Task: estimate the LAK on r2SCAN geometries result for an In atom (neighbours O at 2.13, 2.17 and 2.17 Å; H at 2.04 Å; nearest metal Ga at 3.35 Å; 2.04 Å from the defect) with the most spin in its sphere at an O vacancy holding one H (charge 0; as H on metal; the missing O was bonded to 4 In; nearest metals In at 2.2 Å, In at 2.3 Å, In at 2.6 Å, In at 2.7 Å and Ga at 3.6 Å) in low-density non-crystalline InGaZnO4 (mass density 5.53 g/cm³) (remark: not checked against measurements; a learned potential made the glass; the isotropic part lacks core polarization; this form is never the stable one in HSE06).
Answer: isotropic ¹¹⁵In hyperfine coupling 6496 MHz, principal ¹¹⁵In hyperfine value (smallest in size) 6411 MHz, principal ¹¹⁵In hyperfine value (middle in size) 6422 MHz and principal ¹¹⁵In hyperfine value (largest in size) 6657 MHz

Q: What does DFT (r2SCAN) give for an In atom (neighbours O at 2.11, 2.12 and 2.18 Å; nearest metal Zn at 2.85 Å; 1.72 Å from the defect) with the most spin in its sphere at an O vacancy with one H 2.7 Å away (charge 0; as H on metal; the missing O was bonded to 1 In and 2 Zn; the metals nearest to the vacant site are In at 1.7 Å, Zn at 2.2 Å, Zn at 2.5 Å, Zn at 2.6 Å and Zn at 3.1 Å) in a-In-Zn-O (cation ratio In:Zn = 1:5) (remark: not checked against measurements; a learned potential made the glass; this method's Ga and In couplings were 30 to 70% too small in two measured radicals; the isotropic part lacks core polarization; this form is never the stable one in HSE06)?
A: The isotropic ¹¹⁵In hyperfine coupling is 4153 MHz, the principal ¹¹⁵In hyperfine value (smallest in size) is 4053 MHz, the principal ¹¹⁵In hyperfine value (middle in size) is 4054 MHz and the principal ¹¹⁵In hyperfine value (largest in size) is 4352 MHz.

Q: What does LAK on r2SCAN geometries give for an In atom (neighbours O at 2.11, 2.14, 2.20, 2.24 and 2.32 Å; H at 1.87 Å; nearest metal Ga at 3.02 Å; 1.87 Å from the defect) at an O vacancy with one H 2.5 Å away (charge 0; as H on metal; the missing O was bonded to 1 In and 3 Ga; the metals nearest to the vacant site are Ga at 1.8 Å, Ga at 2.0 Å, Ga at 2.3 Å, In at 2.6 Å and Ga at 3.2 Å) in amorphous In-Ga oxide (In:Ga = 1:2) (remark: not checked against measurements; a learned potential made the glass; the isotropic part lacks core polarization; this form is never the stable one in HSE06)?
A: The isotropic ¹¹⁵In hyperfine coupling is -56.5 MHz, the principal ¹¹⁵In hyperfine value (smallest in size) is -51.0 MHz, the principal ¹¹⁵In hyperfine value (middle in size) is -58.3 MHz and the principal ¹¹⁵In hyperfine value (largest in size) is -60.1 MHz.

Q: What does HSE06 on r2SCAN geometries give for an In atom (neighbours O at 2.11, 2.22, 2.27 and 2.42 Å; nearest metal Zn at 3.22 Å; 2.07 Å from the defect) with the most spin in its sphere at an O vacancy holding one H (charge 0; as H on metal; the missing O was bonded to 1 In, 1 Ga and 1 Zn; nearest metals Ga at 1.9 Å, Zn at 2.0 Å, In at 2.1 Å, In at 3.2 Å and In at 3.2 Å) in amorphous In-Ga-Zn oxide (In:Ga:Zn = 2:3:1) (remark: not checked against measurements; a learned potential made the glass; it may ionize in a larger cell; this method's Ga and In couplings were 30 to 70% too small in two measured radicals; the isotropic part lacks core polarization; this form is never the stable one in HSE06)?
A: The isotropic ¹¹⁵In hyperfine coupling is 8234 MHz, the principal ¹¹⁵In hyperfine value (smallest in size) is 8160 MHz, the principal ¹¹⁵In hyperfine value (middle in size) is 8164 MHz and the principal ¹¹⁵In hyperfine value (largest in size) is 8378 MHz.

Task: estimate the HSE06 on r2SCAN geometries result for an In atom (neighbours O at 2.11, 2.14, 2.20 and 2.53 Å; nearest metal In at 3.30 Å; 2.01 Å from the defect) with the most spin in its sphere at an O vacancy holding one H (charge 0; as H on metal; the missing O was bonded to 2 In and 1 Ga; nearest metals In at 2.0 Å, Ga at 2.2 Å, Ga at 2.9 Å, In at 3.3 Å and In at 3.6 Å) in a-In-Ga-O (cation ratio In:Ga = 3:1) (remark: not checked against measurements; a learned potential made the glass; it may ionize in a larger cell; this method's Ga and In couplings were 30 to 70% too small in two measured radicals; the isotropic part lacks core polarization; this form is never the stable one in HSE06).
Answer: isotropic ¹¹⁵In hyperfine coupling 6991 MHz, principal ¹¹⁵In hyperfine value (smallest in size) 6922 MHz, principal ¹¹⁵In hyperfine value (middle in size) 6929 MHz and principal ¹¹⁵In hyperfine value (largest in size) 7123 MHz

Q: What does DFT (r2SCAN) give for the metal with the most spin at an O vacancy holding one H (charge 0; with one electron trapped on metals) in a-In-Ga-O (cation ratio In:Ga = 1:1) (remark: not checked against measurements; a learned potential made the glass; this method's Ga and In couplings were 30 to 70% too small in two measured radicals; the isotropic part lacks core polarization; such forms are almost never the stable ones; some sites may ionize in a larger cell; some sites have a separate and much higher structure than the next lower charge's)?
A: The isotropic ¹¹⁵In hyperfine coupling (mean over 7 sites where that is In) is 5556 MHz, the isotropic ¹¹⁵In hyperfine coupling (lowest of 7 sites where that is In) is 2786 MHz, the isotropic ¹¹⁵In hyperfine coupling (highest of 7 sites where that is In) is 7643 MHz, the scatter (1σ) of the isotropic ¹¹⁵In hyperfine coupling (over 7 sites where that is In) is 1949 MHz, the isotropic ¹¹⁵In hyperfine coupling (mean over the 3 sites where it's bonded to 3 O) is 5062 MHz and the isotropic ¹¹⁵In hyperfine coupling (mean over the 4 sites where it's bonded to 4 O) is 5927 MHz.

Task: estimate the DFT (r2SCAN) result for an In atom (neighbours O at 2.10, 2.10, 2.12, 2.22 and 2.26 Å; nearest metal Zn at 3.04 Å; 5.07 Å from the defect) at an O vacancy with one H 2.9 Å away (charge 0; as H on metal; the missing O was bonded to 2 In, 1 Ga and 1 Zn; the metals nearest to the vacant site are Ga at 1.6 Å, In at 2.2 Å, In at 2.3 Å, Zn at 2.4 Å and Ga at 3.2 Å) in amorphous phase of In-Ga-Zn-O with 3:1:1 cation stoichiometry (remark: not checked against measurements; a learned potential made the glass; the structure isn't a minimum in HSE06; it may ionize in a larger cell; this method's Ga and In couplings were 30 to 70% too small in two measured radicals; the isotropic part lacks core polarization; this form is never the stable one in HSE06).
Answer: isotropic ¹¹⁵In hyperfine coupling 52.3 MHz, principal ¹¹⁵In hyperfine value (smallest in size) 51.7 MHz, principal ¹¹⁵In hyperfine value (middle in size) 51.8 MHz and principal ¹¹⁵In hyperfine value (largest in size) 53.4 MHz

Q: What does HSE06 on r2SCAN geometries give for an In atom (neighbours O at 2.13, 2.14, 2.19 and 2.22 Å; nearest metal Zn at 3.23 Å; 2.28 Å from the defect) with the most spin in its sphere at an O vacancy holding one H (charge 0; as H on metal; the missing O was bonded to 3 In and 1 Zn; nearest metals Zn at 2.3 Å, In at 2.3 Å, In at 2.3 Å, In at 2.6 Å and In at 3.0 Å) in amorphous In-Ga-Zn oxide (In:Ga:Zn = 1:3:6) (remark: not checked against measurements; a learned potential made the glass; it may ionize in a larger cell; this method's Ga and In couplings were 30 to 70% too small in two measured radicals; the isotropic part lacks core polarization; this form is never the stable one in HSE06)?
A: The isotropic ¹¹⁵In hyperfine coupling is 5480 MHz, the principal ¹¹⁵In hyperfine value (smallest in size) is 5441 MHz, the principal ¹¹⁵In hyperfine value (middle in size) is 5446 MHz and the principal ¹¹⁵In hyperfine value (largest in size) is 5554 MHz.